Pbcn Hf$_{0.5}$Zr$_{0.5}$O$_{2}$ (010) slab in vacuum (8 cation layers), indices defined for lattice constants 4.9, 5.7, 5.2 Å, hafnium and zirconium occupying alternate planes, nothing adsorbed; r2SCAN+rVV10 (remark: not checked against measurements); average bond length d$_{avg}$ in cation layer 7 counted from the side where the vacuum level is higher 2.087 angstrom; average bond length d$_{avg}$ in cation layer 8 counted from the side where the vacuum level is higher 2.044 angstrom
a free-standing (011) film of 8 cation layers cut from polar orthorhombic (Pca21) HfO2, polar axis c, 1×2 cell, with 3 × (F⁻ added on the positive face and O replaced by F on the negative face) per 74 Å² cell; r2SCAN+rVV10 (remark: not checked against measurements; it may have no barrier to the lower form; only metastable); average bond length d$_{avg}$ in cation layer 7 counted from the face on the positive side of the polarization 2.123 angstrom; average bond length d$_{avg}$ in cation layer 8 counted from the face on the positive side of the polarization 2.049 angstrom
unsupported 8-cation-layer (011) slab cleaved from ferroelectric o-ZrO$_{2}$ (Pca21), polar axis along c, each face with 1 × (2 N substituted for 3 O) per 38 Å² surface cell; r2SCAN+rVV10 (remark: not checked against measurements; it may have no barrier to the lower form; only metastable); average bond length d$_{avg}$ in cation layer 7 counted from the face on the positive side of the polarization 2.159 angstrom; average bond length d$_{avg}$ in cation layer 8 counted from the face on the positive side of the polarization 2.069 angstrom
freestanding (0001)-oriented α-Al$_{2}$O$_{3}$ (corundum structure, R-3c) film 8 cation layers thick, planes indexed in a 4.8 Å × 4.8 Å × 13.0 Å cell, 3 O → 2 N exchanges at a coverage of 1 per 20 Å² cell on each face; r2SCAN+rVV10 (remark: not checked against measurements; it may have no barrier to the lower form; only metastable); average bond length d$_{avg}$ in cation layer 7 counted from the side where the vacuum level is higher 1.893 angstrom; average bond length d$_{avg}$ in cation layer 8 counted from the side where the vacuum level is higher 1.820 angstrom